DFT results

a mean-field microkinetic model on RPBE//rev-vdW-DF2 (worse than guessing on published processes) run on Rh thermal ALD process RhCl3/O2/H2 on Rh(111), doses: 10 Pa for 2 s then 100 Pa for 10 s then 100 Pa for 10 s, with 5 s purges (remark: this model missed its lab check; unlimited, CVD-like growth from an endless supply of gas) finished: net Rh deposition per ALD cycle at 200 °C = 3.4 atoms/nm², net Rh deposition per ALD cycle at 300 °C = 42 atoms/nm²